Calculated properties

At the DFT (r2SCAN) level, rhombohedral ordered Mg0.5Zn0.5S0.25Se0.75 (space group R3m) shows a hole mass (harmonic mean over directions) of 0.462 m_e.

At the DFT-PBEsol level, trigonal CsHgScF6 (space group P312) (remark: doubtful: two programs disagree under PBEsol) shows a hole mass (harmonic mean over directions) of 6.072 m_e.